Calculated properties

At the HSE06 on r²SCAN geometries level, a Zn atom (bonded to 5 O; 3.17 Å from the defect) at an O vacancy (charge +2; the missing O was bonded to 2 Ga and 1 Zn; nearest metals Zn at 2.6 Å, Ga at 2.9 Å, Ga at 3.0 Å, Zn at 3.1 Å and Zn at 3.2 Å) in amorphous In-Ga-Zn oxide (In:Ga:Zn = 1:1:2) (remark: such values missed their lab check; a learned potential made the glass; includes a lasting rearrangement of the glass) shows a ⁶⁷Zn quadrupolar coupling constant C_Q of -28.5 MHz. According to transition-state theory on rev-vdW-DF2, a single germanium atom on the clean, distorted (100) face of cubic TaN (remark: the same calculation in r2SCAN+rVV10 missed its lab check on barriers; a soft, vacancy-free slab, unlike the real crystal) has a site-to-site jump frequency per path along the easiest direction at 25 °C of 0.016 s⁻¹, a site-to-site jump frequency per path along the easiest direction at 100 °C of 11 s⁻¹, a site-to-site jump frequency per path along the easiest direction at 250 °C of 20000 s⁻¹ and a site-to-site jump frequency per path along the easiest direction at 400 °C of 1.2e+06 s⁻¹. At the HSE06-D3(BJ)//r²SCAN+rVV10 level, the etch step (*Si)(*SiH)2Si• + CH3Cl(g) → (*Si)(*SiH)2SiCl + CH3(g) (the dangling bond taking Cl from CH3Cl) on H/Si(110) at a coverage of one H on every top-layer Si atom (1.25 nm² cell) (remark: its k-points omit Γ, so the gap may be too wide) shows a calculated gap between the highest occupied and lowest unoccupied levels of the thin slab before reaction, including surface states of 1.57 eV, a position of the slab's highest filled level prior to reaction, with the vacuum level set to zero of -5.28 eV, a position of the slab's lowest empty level prior to reaction, with the vacuum level set to zero of -3.71 eV, a calculated HOMO–LUMO gap of the thin slab at the transition state, including surface states of 1.42 eV, a calculated electronic gap of the thin product slab (surface states included, no gas-phase products present) of 2.52 eV and an E_HOMO of the reacted slab (E_vac = 0, any gas product removed) of -5.72 eV. According to ωB97X-D3(BJ), the reaction of Pt(NH2)3F3 with NH3 to form Pt(NH2)4F2 and HF in the gas phase (remark: spin-contaminated) has a ΔS_rxn at 298 K and 1 bar of -0.6 J/(mol K) and a ΣZPE(products) − ΣZPE(reactants) of -0.6 kJ/mol. At the r²SCAN+rVV10 level, the reaction O-Si(NCO)3* + H2O → O-Si(NCO)2(OH)* + HNCO (co-reactant's ligand exchange; following O-H* + Si(NCO)4 → O-Si(NCO)3* + HNCO; the grafted Si is bonded to one O of the surface) on SiO2 (amorphous, OH coverage 4.1 nm⁻²) (1.45 nm² cell) (remark: one patch of a glass that a learned potential made) shows an ε_HOMO of the starting slab relative to the vacuum level of -8.15 eV, a slab ε_LUMO referenced to the vacuum level (before reaction) of -2.04 eV and a change in outward electric dipole moment per cell on forming the activated complex from the unreacted surface of -0.17 e Å. At the r²SCAN level, an ordinary Si-Si bond in the interfacial region of SiO2 on relaxed Si0.25Ge0.75(001) (0.7 Å into the Si0.25Ge0.75 from interface 2, at a site bonded to 2 Ge + 1 O + 1 Si, Fermi level at the VBM of Si0.25Ge0.75) (remark: one site in one model; not checked against measurements) shows a formation energy from the neutral site as built, charge 0 of 0.00 eV. According to ωB97M-V/C-PCM//B3LYP-D4, the aqueous reaction SiH2(NH2)2 + H2O2 → SiH(OH)(NH2)2 + H2O (undissociated molecules at 1 mol/L in pure water, no explicit solvent) (remark: checked against only a few measurements) has a free energy of reaction ΔGr (T = 25 °C) of -443.2 kJ/mol. At the HSE level, an added P atom (bonded to 2 O at 1.54 to 1.70 Å and 1 P at 2.36 Å; 0.4 Å into the InP from the interface) at P on In's site (charge 0; 0.4 Å into the InP from the interface) in a stack of Al2O3 on the In-terminated (001) face of InP (remark: one small model of the interface; this charge may be bound only by the small cell) shows a phosphorus partial atomic charge (IAO scheme, ground state) of 1.07 e. At the r²SCAN ΔSCF on r²SCAN+rVV10 geometries level, a surface O atom (bonded to Sn, and to Si of the adsorbate; accepting an H bond from O; level with the adsorbate-free surface's top heavy atom) beside the adsorbed product of the step O-H* + Si2Cl6 → O-Si(SiCl3)Cl2* + HCl (SiCl3 = trichlorosilyl) on hydroxylated SnO2(110) surface of rutile carrying 4.7 terminal plus 4.7 bridging OH per nm² (coverage 0.78 per nm²) (remark: its lab check passed, but had no case like this; the product may have lower forms) shows an O 1s core-level binding energy (CLBE, from the surface's pre-adsorption vacuum level, aligned to one measured peak) of 536.30 eV, an oxygen 1s core-electron binding energy shift (ΔCEBE) from the same level in the substrate of 0.30 eV, an initial-state contribution to the substrate-referenced oxygen 1s binding-energy shift of -0.31 eV and a ΔBE_final(O 1s) vs. substrate peak of 0.61 eV. At the DD-PBE0 on HSE06 geometries level, an Os substitutional on Ti (Os_{Ti}) in rutile TiO2 (charge -1, spin 1/2, about C2h symmetry, nucleus: O with 2 Ti at 1.89 to 1.95 Å and 1 Os at 2.02 Å, 2.02 Å from the atom with the most spin, mean of 2 alike) shows a ¹⁷O Fermi contact term of -1.34 MHz, a ¹⁷O dipolar hyperfine coupling T (A∥ = a_iso + 2T) of -6.71 MHz, a nuclear quadrupole coupling constant of ¹⁷O of -3.48 MHz and a N↑ − N↓ in the atom's Voronoi cell of 0.048 electrons. According to HSE06 on r²SCAN geometries, an O atom (bonded to 1 In and 2 Zn; 3.08 Å from the defect) at an O vacancy (charge 0; the missing O was bonded to 1 In and 2 Zn; nearest metals Zn at 1.7 Å, In at 1.8 Å, Zn at 2.3 Å, Zn at 3.4 Å and Zn at 3.5 Å) in In-Zn-O in the amorphous phase (In:Zn at. ratio 1:1) (remark: such values missed their lab check; a learned potential made the glass; the structure isn't a minimum in HSE06) has a nuclear quadrupole coupling constant C_Q of ¹⁷O of 4.82 MHz. At the PBEsol ΔSCF on HSE06 geometries level, an O atom (bonded to 2 Al at 1.78 to 1.92 Å and 2 Zn at 2.02 to 2.15 Å; 2.7 Å from the defect's centre; 0.2 Å into the amorphous Al2O3 from the interface) at an O vacancy with added F (charge +1; 2.1 Å into the amorphous Al2O3 from the interface) in a stack of Al2O3 on InGaZn4O7 (both amorphous) (remark: atoms' shifts narrowly missed their lab check; one small model of the interface) shows an oxygen 1s binding energy minus its average over the interior of the amorphous Al2O3 lacking the defect of 0.25 eV, an initial-state contribution to the O 1s core-level shift relative to the mean line position inside defect-free amorphous Al2O3 of 0.78 eV and a ΔBE(O 1s), final-state component, w.r.t. avg. BE inside defect-free a-Al2O3 of -0.53 eV. At the RPBE on r²SCAN geometries level, an Au substitutional on Ta (Au_{Ta}) in N5 Ta4 (space group I4/m, #87) (rich limits set by the pure elements or spontaneous vacancies, ignoring other compounds) (remark: not checked against measurements) shows a heat of solution of bulk gold at the Ta-rich limit of 5.93 eV and a heat of solution of bulk gold at the N-rich limit of 4.17 eV. At the ωB97X-D3(BJ) level, the reactant complex (RC) of the protolysis TaF5(g) + CH3CH2OH(g) → Ta(CH3CH2O)F4(g) + HF(g) (singlet) shows an entropy minus the summed entropies of the isolated reactants, all at 1 bar and 298 K of -153.1 J/(mol K) and a net charge of the first reactant fragment from Hirshfeld population analysis of -0.29 e. According to HSE06 on r²SCAN geometries, a Zn atom (neighbours O at 1.94, 1.96 and 2.02 Å; nearest metal Zn at 2.54 Å; 2.83 Å from the defect) at an O vacancy holding one H (charge 0; as H on metal; the missing O was bonded to 2 Ga and 1 Zn; nearest metals Ga at 1.9 Å, Ga at 2.1 Å, Zn at 2.5 Å, Zn at 2.8 Å and Zn at 2.8 Å) in Ga-Zn-O in the amorphous phase (Ga:Zn at. ratio 1:5) (remark: a learned potential made the glass; it may ionize in a larger cell; this form is never the stable one in HSE06) has an atomic s spin population ρs in the PAW sphere of 0.050 electrons, an α minus β p-electron population in the atom's PAW sphere of 0.055 electrons and a nd↑ − nd↓ in the atom's PAW sphere of 0.017 electrons. According to optB88-vdW//rev-vdW-DF2, the surface reaction AlH(N(CH3)2)(ads) → AlH(ads) + N(CH3)2(ads) on NiAl(100) with Al termination (remark: the same calculation in rev-vdW-DF2 missed its lab check) has an ETS − EIS, with the adsorbed reactant as initial state of 0.70 eV. At the r²SCAN+rVV10 level, HF/Si0.5Ge0.5(100)-p(2×2) (buckled dimers) at 6.5 HF nm⁻², from the clean surface (1.23 nm² cell) (remark: a rebuilt layer, which a real surface needn't reach; from a provisional projection; one random arrangement of the alloy) shows an average ICOHP of the intact Si–Ge back bonds before surface modification (lifted surface Si bonded to 3 added F) of -5.12 eV and an average ICOHP of the intact Si–Ge back bonds after modification for a lifted surface Si atom bonded to 3 added F of -6.30 eV. According to LAK on r²SCAN geometries, a Zn atom (bonded to 4 O at 1.86 to 2.07 Å) in a-InGaZnO (In:Ga:Zn = 1:1:4) (defect-free, quenched sample 6) (remark: such values missed their lab check; a learned potential made the glass) has a ⁶⁷Zn quadrupolar coupling constant C_Q of 24.5 MHz. At the r²SCAN level, a Re substitutional on Sc (Re_{Sc}) in cubic Sc2O3 (on the 8a site with 6 O neighbours at a mean 2.12 Å) shows a Q_Bader(Re), q = +4 of 3.14 e, a Q_Bader(Re), q = +3 of 2.88 e, a Q_Bader(Re), q = +2 of 2.58 e, a Q_Bader(Re), q = +1 of 2.24 e, a Q_Bader(Re), q = 0 of 1.79 e and a Q_Bader(Re), q = -1 of 1.39 e. According to rev-vdW-DF2, the reaction CH3CH(CH3)OH* → CH3C(CH3)OH* + H* on Ru(0001) precovered with 2.9 TMM per nm² (1.02 nm² cell, tmm: trimethylenemethane) (remark: this method missed its lab check on clean surfaces' barriers; it binds differently on the clean surface) has a ΔΔE_TS (covered − clean, each vs. gas phase) of 1.14 eV. At the collision-limit rate theory on PBE0-D3(BJ)//ωB97X-D3(BJ) level, the gas-phase reaction ZnCl2 + (CH3)2NNH2 → Zn(CH3N(CH3)NH)Cl + HCl (remark: the same calculation in ωB97M-V missed its lab check on rates; no saddle was found, and the real rate may be far lower) shows a log10 rate constant (upper bound, cm3 molecule-1 s-1, 100 °C, high-P limit) of -24.0, a log10 rate constant (upper bound, cm3 molecule-1 s-1, 200 °C, high-P limit) of -21.0, a log10 rate constant (upper bound, cm3 molecule-1 s-1, 300 °C, high-P limit) of -18.9 and a log10 rate constant (upper bound, cm3 molecule-1 s-1, 400 °C, high-P limit) of -17.5. At the PBEsol on r²SCAN+rVV10 geometries level, a shorted capacitor of polar (Pca21) Hf0.5Zr0.5O2 (001) between Mo(110) electrodes (8 cation planes thick, ordered alloy, bcc Mo strained to fit the film, abrupt single-domain model, polarization counted from cubic fluorite, with Ru in place of the metal of the electrode's first plane at its top interface, polarized away from the top interface) (remark: not checked against measurements) shows a top-interface electron Schottky barrier shift with respect to the unmodified interface of 0.26 eV. According to rev-vdW-DF2, CH3NH* dissociating to CH3* + NH* on Mo/Si-terminated tetragonal MoSi2 (110) (remark: not checked against measurements) has a ΔrE for separately adsorbed species of -0.54 eV. According to PBEsol ΔSCF on r²SCAN+rVV10 geometries, a surface Si atom (bonded to 3 N, and to N of the adsorbate; 0.3 Å below the adsorbate-free surface's top heavy atom; one of 3 alike) beside intact adsorbed W(NtBu)2(NMe2)2 on clean β-Si3N4(0001) surface (coverage 0.67 per nm²) (remark: its lab check passed, but had no case like this; the surface is metastable, as it has a lower form; partly dissociated, with a bond stretched by over 18%) has a Si 2p3/2 core-level binding energy (CLBE, from the surface's pre-adsorption vacuum level, aligned to one measured peak) of 106.86 eV and a silicon 2p3/2 core-electron binding energy shift (ΔCEBE) from the same level in the substrate of 0.14 eV. At the DD-PBE0 on HSE06 geometries level, the La-Y pair (La_{Zr}–Y_{Zr}) in Hf1 O4 Zr1 (space group Pc, #7) (polar orthorhombic phase, Hf and Zr in alternate (001) planes, charge -1, spin 1/2, about C1 symmetry, nucleus: O with 1 O at 2.12 Å, 2 Hf at 2.18 to 2.26 Å, 1 Zr at 2.21 Å and 1 Y at 2.38 Å, 2.12 Å from the atom with the most spin) (remark: this charge is never the stable one) shows a ¹⁷O Fermi contact term of -67.7 MHz, a ¹⁷O dipolar hyperfine coupling T (A∥ = a_iso + 2T) of -61.2 MHz, a nuclear quadrupole coupling constant of ¹⁷O of -6.20 MHz and a N↑ − N↓ in the atom's Voronoi cell of 0.376 electrons. At the LDA level, antipolar orthorhombic (Pbca) Hf0.5Zr0.5O2 with Al on 6.25% of the cation sites and F on 3.12% of the anion sites (stress-free, one quasi-random Hf15Zr15Al2O62F2 cell) (remark: not checked against measurements) shows a pseudocubic short-axis length of 4.956 angstrom, an intermediate axis length of the pseudocubic unit cell of 5.009 angstrom and a max(apc, bpc, cpc) of 5.160 angstrom. At the HSE level, a technetium dopant on a gallium site in β-gallia (space group C2/m) (charge +2, spin 1, on the Ga site with 6 O at a mean 2.00 Å, about C1 symmetry, nucleus: Tc with 6 O at 1.84 to 2.05 Å, part of the defect and with the most spin) (remark: transition-metal guests' couplings missed their lab check; the orbital term is left out, and may be large) shows a smallest-magnitude principal value of the ⁹⁹Tc hyperfine tensor of -198 MHz, an intermediate-magnitude principal value of the ⁹⁹Tc hyperfine tensor of -391 MHz, a largest-magnitude principal value of the ⁹⁹Tc hyperfine tensor of -398 MHz and a core-polarization contribution to the ⁹⁹Tc isotropic hyperfine coupling of -82.6 MHz. At the HSE06//r²SCAN+rVV10 level, the removal of one surface atom as GaCl3(g) on (0001) surface of GaN, three quarters of its topmost gallium atoms capped by NH2 and the remainder by NH3, following adsorption of 5.7 HCl per square nanometer (1.05 nm² cell) (remark: not checked against measurements; a rebuilt layer, which a real surface needn't reach; an upper bound; the polar slab has an unscreened field) shows a lowest-energy removal cost among the sites examined, any ligands taken off the surface of 2.66 eV. According to r²SCAN+rVV10, single Re atom on freestanding 1T-TiS2 monolayer with two S vacancies at nearest sites on opposite faces (where it lands) has a Bader effective charge of Re, positive for electron loss of 0.27 e, a μ_Re (Hirshfeld) of 0.14 μ_B, a M_tot of 3 μ_B, a nearest-neighbour Re–S distance of 2.32 angstrom and a nearest-neighbour Re–Ti distance of 2.34 angstrom. According to PBEsol on r²SCAN geometries, Fe on Ni's site in Ni2Al3 (space group P-3m1) (remark: not checked against measurements) has a dissolution energy of Fe with elemental bulk Fe and Ni as reference states of 1.10 eV. At the PBE0-D3(BJ) on r²SCAN+rVV10 geometries level, the reaction Al-O + H2 → Al-H + H-O of one molecule with one Al-O bond in LaAlO3 (amorphous) (at one 1.78 Å bond picked for a low transition state, with the attacked Al bonded to 4 O, and the leaving O to 3 Al and 1 La at angles of 91°, 92° and 175° to the bond) (remark: the same calculation in r2SCAN+rVV10 missed its lab check on reaction energies; a learned potential made the glass; other bonds change too; the search is unsure in glasses with a metal; the attacked bond doesn't fully break) shows a reaction energy ΔE referenced to the isolated molecule and the bare glass, negative if favorable of 0.32 eV. At the DD-PBE0 on HSE06 geometries level, vanadium (V, which isn't a vacancy) on Ga's site in zinc-blende GaAs (space group F-43m) (charge -1, spin 3/2, about C3v symmetry, nucleus: Ga with 4 As at 2.42 to 2.46 Å, 4.15 Å from the atom with the most spin, mean of 3 alike) shows a N↑ − N↓ in the atom's Voronoi cell of 0.027 electrons.